First-principles data

r²SCAN+rVV10 gives SnGe3Te4 (Cmc21) (remark: doubtful: it includes the strain energy of another functional's geometry) a ΔH_mix relative to SnTe (Pnma) and GeTe (Pnma) of 20.15 meV/atom.